Calculated properties

Compound; Space group; Case; Functional; Result; observed
9R-MnBaO3; -; -; r2SCAN; "AFM ordering temperature (TN) 187 K; mean-field estimate of the ordering temperature 345 K; Curie–Weiss temperature -357 K; spin-wave bandwidth 69 meV; maximum magnon velocity v_max 19 km/s; lowest magnon velocity 13 km/s"; Néel temperature 350 K (9H, approximate)
monoclinic Pt6CoFe3; No. 11; -; r2SCAN; EFG asymmetry parameter η at the Co site 0.06; -
HgZnSeS; R3m; -; r2SCAN+rVV10; "square root of the c-axis mean-square displacement (MSD) of Hg at 298 K 0.189 Å; rms thermal displacement of Hg atoms normal to the c axis at 298 K 0.187 Å; square root of the c-axis mean-square displacement (MSD) of Zn at 298 K 0.137 Å; rms thermal displacement of Zn atoms normal to the c axis at 298 K 0.132 Å; square root of the c-axis mean-square displacement (MSD) of Se at 298 K 0.141 Å; rms thermal displacement of Se atoms normal to the c axis at 298 K 0.110 Å"; -
tetragonal GaBe2CuTe4; No. 121; -; GW (G0W0@r2SCAN); "calculated direct gap Eg^dir 2.55 eV; calculated band gap with SOC 1.66 eV; calculated minimum vertical band gap in the presence of SOC 2.33 eV"; -
orthorhombic GaPt2Ba; No. 59; -; r2SCAN; "Pt-site Vzz 26.8 ×10²¹ V/m²; EFG asymmetry parameter η at the Pt site 0.32"; -
tetragonal Fe6Ca2P5; No. 139; -; r2SCAN with spin–orbit coupling; "magnetocrystalline anisotropy constant 0.36 MJ/m³; MAE 0.074 meV per magnetic atom"; -
zinc-blende GeSi; No. 216; Y on the Ge site (YGe); DD-RSH-CAM; "transition level ε(0/1+) measured from the VBM 0.18 eV; transition level ε(0/1+) measured down from the CBM 0.83 eV; transition level ε(1−/0) measured from the VBM 0.24 eV; transition level ε(1−/0) measured down from the CBM 0.77 eV"; -
orthorhombic CuMgSr6; No. 38; -; r2SCAN; "Mg-site Vzz 1.11 ×10²¹ V/m²; EFG asymmetry parameter η at the Mg site 0.24; Mg quadrupolar coupling magnitude 5.35 MHz; max. NQR freq. (Mg) 1.59 MHz; Cu-site Vzz 2.16 ×10²¹ V/m²; EFG asymmetry parameter η at the Cu site 0.04"; -
RbCeCdSe3; Cmcm; -; r2SCAN+rVV10 shifted to the HSE06 gap; "photon energy at which the direct absorption coefficient reaches 1 μm⁻¹ 3.71 eV; calculated absorption onset energy minus bandgap 0.71 eV; photon energy at which the direct absorption coefficient reaches 10 μm⁻¹ 4.78 eV; direct absorption coefficient at 589 nm 0.00 per μm; ideal solar cell efficiency for a 0.5 μm thick absorber with direct absorption only 1.1 %"; -
La3ScAu2; Ibam; -; r2SCAN; "Au-site Vzz -11.3 ×10²¹ V/m²; EFG asymmetry parameter η at the Au site 0.32; Au quadrupolar coupling magnitude 149 MHz; max. NQR freq. (Au) 75.8 MHz"; -
triclinic HgPbTl2I6; No. 1; -; r2SCAN+rVV10; "EFG asymmetry parameter η at the Pb site 0.12; Hg-site Vzz 15.2 ×10²¹ V/m²; EFG asymmetry parameter η at the Hg site 0.77; Hg quadrupolar coupling magnitude 142 MHz; max. NQR freq. (Hg) 77.8 MHz"; -
triclinic SnAu2BaSeS3; No. 1; -; r2SCAN+rVV10; "Sn a-axis RMS displacement at 298 K 0.121 Å; rms vibrational amplitude of Sn in the b direction at 298 K 0.122 Å; square root of the c-axis mean-square displacement (MSD) of Sn at 298 K 0.124 Å; Se a-axis RMS displacement at 298 K 0.156 Å; rms vibrational amplitude of Se in the b direction at 298 K 0.121 Å; square root of the c-axis mean-square displacement (MSD) of Se at 298 K 0.120 Å"; -